Calculated properties

According to hybrid DFT (HSE06), a film with its surfaces parallel to the (11$\bar{2}$0) planes of AlB$_{2}$ (aluminum boride) (ca. 8 Å thick, outermost aluminum exchanged for cadmium) has a calculated band gap of 0.0 eV.
At the r2SCAN+rVV10 level, a $\mathrm{V_{S}}$[0] center (site 2 of 5) in W$_{3}$MoS$_{5}$Te$_{3}$ (space group Pm) (24-atom simulation cell) shows a mean outward shift of the defect site's first shell of neighbours of -0.004 Å and a largest shift of a host atom of 0.069 Å.
At the HISS level, WMo$_{2}$CrN$_{4}$ (tungsten molybdenum chromium nitride) (space group P3m1) (remark: doubtful: the average over energy may be far from the value at the Fermi level itself, and can even change the other way) shows a density of states within about 0.4 eV of the Fermi level of 0.243 states/eV per atom.
According to PET-OMat-S (machine-learned potential), a $\mathrm{V_{Co}}$[0] center (site 6 of 7) in intermetallic Co$_{13}$Ni$_{3}$ (space group Amm2) (in the nickel-rich limit, using a cell of 32 atoms) has a formation energy of 1.7 eV.
At the DFT (r2SCAN) level, a (010) slab of Si$_{3}$CSn$_{2}$ (space group Cm) (5.8 Å thin film) shows a calculated band gap of 0.0 eV.
According to hybrid DFT (HSE06), the (100) surface of Cs2BaI4 (space group C2/m) (13.4 Å film) has a surface energy of 0.1 J/m².
According to PBEsol+D3, Ba$_{2}$BiSb$_{3}$O$_{8}$ (space group Cm) has a mean electron effective mass of 1.90 electron masses.
At the hybrid DFT (HSE06) level, a film with its surfaces parallel to the (100) planes of intermetallic Ca$_{3}$Mg$_{2}$Al$_{7}$ (film thickness ~14 Å, plane indexed on the ordered lattice, Cd replacing the outermost Al atoms) shows a calculated band gap of 0.0 eV.
At the DFT (r2SCAN) level, a (110) slab of intermetallic BaSr$_{4}$Zn (space group P4/mmm) (8.5 Å thin film) (remark: doubtful) shows a density of states within about 0.2 eV of the Fermi level of 1.237 states/eV per atom.
According to DFT (PBEsol), VWSn (space group I4/mmm) has an elastic constant C33 of 227.8 GPa, an elastic constant C44 of 66.27 GPa, a Poisson's ratio (Hill average) of 0.319, a longitudinal speed of sound in a polycrystal of 4.656 km/s, a transverse speed of sound in a polycrystal of 2.402 km/s and an elastic Debye temperature of 307.9 K.
At the DFT (r2SCAN) level, a $\mathrm{V_{W}}$[0] center (next to 4 Pd, 6 Pt and 2 W) in intermetallic W$_{2}$Pt$_{3}$Pd (space group Pmm2) (36-atom simulation cell) shows a mean outward shift of the defect site's first shell of neighbours of 0.007 Å and a largest shift of a host atom of 0.066 Å.
According to DFT (r2SCAN), a $\mathrm{V_{Se}}$[0] center (3-fold site) in NaAlSe$_{2}$ (sodium aluminum selenide) (space group C2/m) (32-site supercell, all Δμ = 0 relative to the elemental phases) has a formation energy of 3.6 eV.
According to DFT (PBEsol), In$_{3}$S$_{4}$ (indium sulfide) (space group I4$_{1}$/amd) has a density of states within about 0.4 eV of the Fermi level of 0.329 states/eV per atom.
According to DFT (r2SCAN), double perovskite Y$_{2}$CoMnO$_{6}$ has a largest spin moment on one atom of 2.762 μB.
According to hybrid DFT (HSE06), the (100) surface of ScMnSi (space group P4/nmm) (5.6 Å film) has a net magnetic moment of 1.1 μB per atom.
At the vdW-DF2 level, a $\mathrm{I_{Te}}$ center in Cu$_{2}$CdSnSe$_{2}$Te$_{2}$ (space group Fmm2) (sublattice concentration 1/8) (remark: doubtful: the average over energy may be far from the value at the Fermi level itself, and can even change the other way) shows a density of states within about 0.4 eV of the Fermi level of 0.198 states/eV per atom.